Computed values

At the DFT-r2SCAN level, an O atom (bonded to 2 Ga and 1 Zn; 2.64 Å from the defect) at an O vacancy holding one H (charge +1; as H on metal; the missing O was bonded to 3 Ga; nearest metals Ga at 1.6 Å, Ga at 2.7 Å, Ga at 3.2 Å, Ga at 3.4 Å and Zn at 3.4 Å) in amorphous Ga-Zn oxide (Ga:Zn = 2:1) (remark: not checked against measurements; a learned potential made the glass; without the cell's charged background, about 0.2 eV higher per unit of positive charge; with the core hole its sign may differ) shows an initial-state ΔBE(O 1s) vs. the O mean in the defect-free film of -0.40 eV and an initial-state O 1s core-level binding energy shift relative to the same atom in the defect-free structure of 0.11 eV. At the DFT-r2SCAN level, an O atom (bonded to 2 Ga and 1 Zn; 3.60 Å from the defect) at an O vacancy (charge +2; the missing O was bonded to 1 In and 3 Zn; nearest metals Zn at 2.0 Å, Zn at 2.5 Å, In at 2.5 Å, Zn at 2.9 Å and Zn at 3.2 Å) in amorphous InGaZnO4 of low density (4.75 g/cm³) (remark: not checked against measurements; a learned potential made the glass; without the cell's charged background, about 0.2 eV higher per unit of positive charge; with the core hole its sign may differ) shows an initial-state ΔBE(O 1s) vs. the O mean in the defect-free film of 0.11 eV and an initial-state O 1s core-level binding energy shift relative to the same atom in the defect-free structure of -0.09 eV.